low-cristobalite SiO2(101) (single-silanol coverage: 4.9 nm⁻²), band of the antisymmetric N-C stretch of CH3 bonded to N (mixed with the rock of CH3 bonded to C; rock of CH3 bonded to N; one mode per cell) at the reacting site after the step O-H* + Mo(NtBu)2(NMe2)2 → O-Mo(NtBu)2(NMe2)* + HNMe2, 1.6 nm² surface cell by rev-vdW-DF2 (remark: the product may have lower forms) -> mean length of the bonds involved in the stretch 1.458 Å
β-Si3N4(0001) surface terminated with 6.0 NH2 and 6.0 NH per nm², band of the antisymmetric C-H stretch of CH3 bonded to N (the 3rd highest in wavenumber of 3 such; 4 modes per cell) at the reacting site after the step N-H* + HfCp(NMe2)3 → N-Hf(C5H5)(NMe2)2* + HNMe2, 1.5 nm² surface cell by r2SCAN+rVV10 (remark: the product may have lower forms) -> mean length of the bonds involved in the stretch 1.102 Å, bond-projected interatomic force constant in Cartesian coordinates 27.1 eV/Å²
otherwise H-covered Si(001)-2×1, with its top layer of Ge, band of the antisymmetric B-H stretch of BH2 bonded to two Ge (one mode per cell) at the reacting site after the step B2H6(g) → BH3* + BH3(g) (at the two atoms of one dimer (bare Ge and bare Ge)), 2.4 nm² cell by DFT-PBEsol (remark: the product may have lower forms) -> mean length of the bonds involved in the stretch 1.208 Å